Compound & Symmetry & Method & Effective mass of electrons [m₀] \\
\hline
Mg$_2$CdZnSe$_4$ & Pmm2, No. 25 & PBEsol & 0.13 \\
Li$_2$HfI$_6$ & R$\bar{3}$, No. 148 & rVV10 & 1.54 \\